1. Rh2Ir2Si3As in Pc, (100) surface: r2SCAN meta-GGA (remark: on the Si side of (100), O next to Si, H to Ir) DFT-r2SCAN reaction barrier for H2O dissociation from the adsorbed molecular precursor 0.20 eV, r2SCAN energy of H2O fragments coadsorbed on neighboring sites -1.83 eV, r2SCAN transition-state energy for H2O dissociation -0.5 eV
2. ordered Cd0.25Zn0.75Se in No. 215: r2SCAN+rVV10 net magnetic moment μ 0.00 Bohr magnetons per atom
3. sodium lead niobium oxide Na3PbNb4O12 in No. 204, (611) surface plane: r2SCAN meta-GGA E_surf 1.12 J m⁻²
4. Fe-Rh-Pd compound Fe6RhPd3 in No. 12: r2SCAN meta-GGA volume 13.3 A^3/atom
5. cesium scandium sulfide CsScS2 in No. 122: r2SCAN meta-GGA mass density 2.97 g cm⁻³, ΔE vs. competing phases 97 meV per atom, crystal binding energy relative to isolated atoms 4.53 eV/atom
6. La-Pd compound LaPd2 in No. 227: r2SCAN meta-GGA bulk modulus B 114 GPa
7. hafnium osmium silicide Hf2Os3Si in No. 194: r2SCAN meta-GGA calculated band gap 0.00 eV
8. CaUO4 (calcium monouranate) in No. 65: HSE06 hybrid DFT calculated minimum vertical gap between the valence and conduction bands 3.83 eV
9. iron nickel silicide FeNiSi2 in No. 4: r2SCAN meta-GGA (remark: the magnetic order is undecided) maximum local magnetic moment 0.50 μ_B, μ_0M_s 0.00 T, unsigned degree of spin polarisation at E_F 0.00 %, magnetic energy difference ΔE = E_other − E_FM (lowest-energy other order) -2 meV per magnetic atom
10. thulium copper oxide TmCuO2 in No. 194: HSE06 hybrid DFT (remark: 4f levels left out) calculated minimum vertical gap between the valence and conduction bands 4.07 eV
11. Fe-Ga compound Fe9Ga in No. 83, (130) surface plane: r2SCAN meta-GGA E_surf 2.38 J m⁻²
12. FeNi4Cd in F-43m: r2SCAN meta-GGA net magnetic moment μ 0.88 Bohr magnetons per atom
13. CuYSeS in No. 156: r2SCAN meta-GGA mass density 5.02 g cm⁻³, ΔE vs. competing phases 2 meV per atom, crystal binding energy relative to isolated atoms 4.89 eV/atom
14. NiW2O6 in P42/mnm: r2SCAN meta-GGA volume 10.7 A^3/atom
15. PbTi2Si2O25P6 in No. 148: r2SCAN+U+rVV10 modulus of rigidity 21 GPa, Young modulus 54 GPa
16. BeGe2Si28N40 in Pm: r2SCAN meta-GGA volume 10.4 A^3/atom
17. FeSiP6 in C2/m, (100) surface, no spin: r2SCAN meta-GGA E_surf 1.01 J m⁻²
18. SbB7O12 in No. 2: r2SCAN meta-GGA calculated band gap 5.23 eV
19. Ge4Si4B9As8N9 in No. 156: r2SCANh calculated minimum vertical gap between the valence and conduction bands 2.14 eV, calculated band gap with SOC 2.05 eV, mass density 3.48 g cm⁻³, ΔE vs. competing phases 17 meV per atom
20. rubidium tantalum tungsten selenide RbTaW2Se6 in No. 193: HSE06 hybrid DFT calculated minimum vertical gap between the valence and conduction bands 1.53 eV
21. Li-Cu compound Li3Cu in No. 225: GGA-PBEsol modulus of rigidity 7 GPa, Young modulus 20 GPa
22. samarium cobalt hafnium oxide Sm2CoHfO6 in No. 14: r2SCAN+U+rVV10 (remark: 4f moments left out) maximum local magnetic moment 2.63 μ_B, μ_0M_s 0.00 T, magnetic energy difference ΔE = E_other − E_FM (lowest-energy other order) -2 meV per magnetic atom
23. TiGa4InSc3ZnO15 in No. 5: r2SCAN meta-GGA volume 11.8 A^3/atom
24. CsTi2TaS6 in P-6c2: r2SCAN meta-GGA bulk modulus B 34 GPa